Calculated properties

When Al5PSb4 (I-4, no. 82) (+2.4% biaxial strain in the (001) plane) is calculated with DFT-PBEsol, the energy relative to the unstrained cell is 8.016 meV/atom and the mean in-plane stress, positive in tension is 1.934 GPa.
When AgCuGa2O4 (P-6m2, no. 187) (-1.2% biaxial strain in the (0001) plane) is calculated with DFT-r2SCAN, the energy relative to the unstrained cell is 3.370 meV/atom and the mean in-plane stress, positive in tension is -4.030 GPa.